Simulation summary

## Cu4Mn13Al11Te32 [P-4, tetragonal]
r2SCAN+rVV10, quasi-harmonic to first order results
mean linear CTE (300–1000 K, r2SCAN): 6.7 ppm/K
thermal pressure coefficient αK_T at 300 K calculated with r²SCAN: 0.72 MPa/K
average Grüneisen parameter at 300 K (r2SCAN): 0.55
vdW-corrected r2SCAN CLTE at T = 300 K, averaged over the three axes: 6.1 ppm/K

## Cs2TlCuGeTe4 [P212121], temperature: 300
Boltzmann equation in r2SCAN results
r2SCAN BTE mode-averaged phonon linewidth normalized by frequency at 300 K: 11.13 %

## CaHfO2 [R3m, rhombohedral]
HSEsol results
calculated E_g^dir: 1.87 eV
ρ: 8.61 g/cm³
decomposition energy ΔE_d (compound minus competing phases): 307 meV atom⁻¹

## Pt6AsS11 [P2/m, monoclinic]
HSE06 results
calculated bandgap energy: 1.12 eV

## Pb2S5 [C2, monoclinic], temperature: 300, bands: hse06, carriers: holes, doping: 19
phonons at Γ and the response to a field (r2SCAN+rVV10) results
effective polar-optical-phonon (POP) energy: 17 meV

## MgBeS2 [Pca21]
HSE06 results
lattice contribution to the a-axis thermal conductivity at 300 K (HSE06 + BTE): 15.49 W/mK
κ_L along b at 300 K (BTE, HSE06): 18.58 W/mK
κ_L along c at 300 K (HSE06, phonon BTE): 15.94 W/mK
κ-weighted median phonon MFP (HSE06, BTE, 300 K): 128.4 nm
mean lattice contribution to the thermal conductivity at 300 K with all elements monoisotopic (Boltzmann equation, HSE06): 17.18 W/mK
proportion of heat-carrying phonon scattering due to 4-phonon interactions at 300 K (Peierls-Boltzmann equation, HSE06 hybrid functional): 5.4 %

## KSrP [P4/nmm, tetragonal]
r2SCAN+rVV10 results
dn_avg/dP: -10.15 10⁻³ per GPa
maximum acousto-optic figure of merit M_2 for longitudinal waves: 15.18 10⁻¹⁵ s³/kg
maximum n⁷p²/(ρv) for Brillouin scattering: 86.0 10⁻⁹ m² s/kg

## Pd4Be7Si [P-3m1, trigonal]
r²SCAN results
modulus of rigidity (G): 76 GPa
Young's modulus: 200 GPa

## cubic perovskite BaSiO3 [Pm-3m, cubic]
r²SCAN results
ρ: 6.51 g/cm³
decomposition energy ΔE_d (compound minus competing phases): 522 meV atom⁻¹
cohesive energy E_c: 5.77 eV atom⁻¹
observed: BaSiO3 (monoclinic): density 4.4 g/cm³

## CdSbP [P41, tetragonal]
HSE06 results
cell volume per atom: 29.3 Å3/atom

## Be2Mn2Al3Ir5Se16 [P2/m, monoclinic]
r²SCAN results
ρ: 7.12 g/cm³
decomposition energy ΔE_d (compound minus competing phases): 56 meV atom⁻¹
cohesive energy E_c: 4.27 eV atom⁻¹

## MgPtO3 [R-3], temperature: 300
Boltzmann equation in r2SCAN results
direction-averaged lattice contribution to the thermal conductivity at 300 K from Boltzmann transport theory at the r2SCAN level: 21.18 W/mK
lattice thermal conductivity along the least conductive direction at 300 K (BTE, r2SCAN): 13.75 W/mK
ratio of maximum to minimum directional lattice thermal conductivity at 300 K from the Boltzmann transport equation with the r2SCAN functional: 1.81
r2SCAN BTE mode-averaged phonon linewidth normalized by frequency at 300 K: 0.83 %
Wigner coherence term as a fraction of the total lattice thermal conductivity at 300 K (r2SCAN, Boltzmann transport): 0.97 %

## PtBe4Al [R-3m], (0001) surface, another cut
r²SCAN results
γ_surf: 1.65 J/m^2

## SrAlSn [P-6m2, hexagonal]
r²SCAN results
cell volume per atom: 29.3 Å3/atom

## LuScSbTe [Pmma, orthorhombic]
r²SCAN results
formation energy: -1.28 eV atom⁻¹

## PtCu3Ga4Al4 [P-43m]
r²SCAN results
cell volume per atom: 16.0 Å3/atom